Computed values

LiBC (lithium borocarbide) in P6<sub>3</sub>/mmc, +0.5% uniaxial strain along [1-100] by HSE06@PBE → theoretical minimum direct band gap 1.946 eV
GaSb (gallium antimonide), +2% biaxial strain in the (110) plane, other dimensions held by GGA-PBEsol → average distance from each atom to its closest neighbor 2.674 Å, min. Ga–1NN distance 2.674 Å, distance from gallium to the furthest atom in its first coordination sphere 2.689 Å